Calculated properties

HfZrTi$_2$Si$_8$ in Cm, vanadium substituting for titanium, 1 in every 4 substituted; MACE-MPA-0 (machine-learned potential); substitutional energy: 1.07 eV
Cs$_2$LiCl$_3$ in P2$_1$/m, point defect $\mathrm{Se_{Cl}}$ (7-fold site), 1 in every 12 substituted; MACE-MPA-0 (machine-learned potential); substitutional energy: 2.96 eV
Te-I, point defect $\mathrm{Bi_{Te}}$, +1.2% biaxial strain in the (0001) plane, 1/27 doping; PBE (remark: doubtful: it includes the strain energy of another functional's geometry); substitutional energy: -0.13 eV
Ag in Fm$\bar{3}$m, point defect $\mathrm{Pt_{Ag}}$, 1 in every 27 substituted; PET-OMAD-S (machine-learned potential); substitutional energy: -0.01 eV